DFT results

## Mo3Ir (Pm-3n), Cd substituting for Mo, 1 in 24
PBEsol results
density of states within about 0.4 eV of the Fermi level: 0.985 states/eV per atom

## Sc$_{3}$Ni$_{4}$P$_{4}$ (#12), neutral antisite nickel on the scandium sublattice (NiSc) (6-fold site), 33 atoms per supercell
r²SCAN results
density of states within about 0.4 eV of the Fermi level: 0.406 states/eV per atom

## AuAg$_{2}$ (#71)
r²SCAN results
density of states within about 0.4 eV of the Fermi level: 0.266 states/eV per atom

## TiFe$_{4}$Zn (#216), zinc-site gallium (GaZn), 1 of 4 replaced
PBEsol results
remark: doubtful
density of states within about 0.4 eV of the Fermi level: 0.769 states/eV per atom
spin polarisation near the Fermi level: 1.71 %
net spin moment of the cell: 21.98 μB
largest spin moment on one atom: 1.588 μB

## HfTi$_{4}$Al$_{2}$C$_{3}$ (#160)
r²SCAN results
density of states within about 0.4 eV of the Fermi level: 0.319 states/eV per atom

## Ca$_{2}$Ir$_{2}$O$_{7}$ (#141), oxygen-site sulfur (SO) (next to 2 Ir), 1 of 28 replaced
PBEsol results
density of states within about 0.4 eV of the Fermi level: 0.651 states/eV per atom

## Mg$_{4}$In$_{3}$ (#176)
HISS results
density of states within about 0.4 eV of the Fermi level: 0.343 states/eV per atom

## NbRu2Al (Fm-3m), Sb substituting for Ru, 12.5% Sb
PBEsol results
density of states within about 0.4 eV of the Fermi level: 0.668 states/eV per atom